{"formula": "alpha-Ti", "sg": "P6₃/mmc", "case": "Mg_{Ti}, substituted fraction x = 1/36", "xc": "HSE06", "density of states N(E) averaged over approximately EF ± 0.4 eV [states/eV per atom]": 0.667}
{"formula": "B2 PdCu", "case": "Au_{Pd}, substituted fraction x = 1/16", "xc": "vdW-DF2", "remark": "doubtful", "density of states N(E) averaged over approximately EF ± 0.4 eV [states/eV per atom]": 0.849}
{"formula": "MgRuRhSi", "sg": "F-43m", "case": "Ga substituting for Si, 1 in 8", "xc": "r2SCAN", "substitutional energy [eV]": 0.87}
{"formula": "Sn4Ge3Si9", "sg": "Pm", "case": "In substituting for Sn (next to 2 Si and 2 Sn), 1 in 8", "xc": "r²SCAN+D3(BJ)-ATM", "substitutional energy [eV]": 0.37}
{"formula": "Ba₄SeTe₃", "sg": "Pmmm", "xc": "GW (G0W0@r²SCAN)", "calculated max. energy gap near EF [eV]": 2.656, "calculated energy gap between occupied and unoccupied states [eV]": 2.656}
{"formula": "TaNi₆Ga", "sg": "P6̄m2", "xc": "optB88-vdW", "density of states N(E) averaged over approximately EF ± 0.4 eV [states/eV per atom]": 0.603}
{"formula": "La₄Zr₃ScBi₂Sb₂", "sg": "C2", "xc": "r2SCAN", "E_form [eV atom⁻¹]": -0.83}
{"formula": "Mg₄ScZn₅(110) surface", "sg": "P4/mmm", "case": "slab thickness = 9.2 Å", "xc": "r2SCAN", "vacuum work function [eV]": 3.78}
{"formula": "Sc₂AsSe", "sg": "P6₃/mmc", "case": "vanadium dopant on a scandium site, substituted fraction x = 1/16", "xc": "HSE06", "density of states N(E) averaged over approximately EF ± 0.4 eV [states/eV per atom]": 0.333, "electron spin polarization in an energy window around EF [%]": -4.84, "net spin magnetisation per cell [Bohr magnetons]": 2.553, "largest local magnetic moment (spin contribution) [Bohr magnetons]": 2.575}
{"formula": "CdSn3Se4", "sg": "R-3m", "case": "neutral Cu interstitial, 32-atom cell", "xc": "HSE06", "calculated energy gap between occupied and unoccupied states [eV]": 0.000}
{"formula": "Ag3Cu2Al5", "sg": "Cm", "case": "Si substituting for Al (next to 1 Ag, 6 Al and 5 Cu), 1 in 15", "xc": "r2SCAN", "lattice parameter along the a axis [Å]": 9.925, "b [Å]": 2.885, "cell length c [Å]": 10.66, "average of the 12 shortest interatomic distances from the doping site [Å]": 2.738, "relative change in volume per atom [%]": -0.131}
{"formula": "ScAlGe", "sg": "Cmcm", "case": "(100) surface, 3.9 Å film", "xc": "HSE06", "remark": "doubtful", "vacuum work function [eV]": 3.76}
{"formula": "rock-salt TiC", "sg": "Fm3̄m", "case": "Re_{Ti}, substituted fraction x = 1/16", "xc": "PBEsol", "density of states N(E) averaged over approximately EF ± 0.4 eV [states/eV per atom]": 0.266}
{"formula": "Pd₉Ag₂Sn", "sg": "P4/mmm", "case": "In_{Sn}, substituted fraction x = 1/4", "xc": "r2SCAN", "density of states N(E) averaged over approximately EF ± 0.4 eV [states/eV per atom]": 0.798}
{"formula": "In₂Se(0001) surface", "sg": "P6₃/mmc", "case": "slab thickness = 11.3 Å", "xc": "PBEsol", "surface energy per unit area [J m-2]": 0.29}
{"formula": "TaRuPt₄", "sg": "F4̄3m", "xc": "MACE-MPA-0 (machine-learned potential)", "E_form [eV atom⁻¹]": -0.01}